Simulation summary

Compound & System & Method & Remark & Segregation energy at the preferred site with respect to the substitutional position in bulk Cu (negative = exothermic) [eV] \\
\hline
fcc Cu Σ11 (332)[1$\bar{1}$0] symmetric tilt grain boundary containing Cl solute & solute coverage of one atom per 1.20 nm² & PBEsol & the same calculation in r2SCAN missed its lab check & -0.84 \\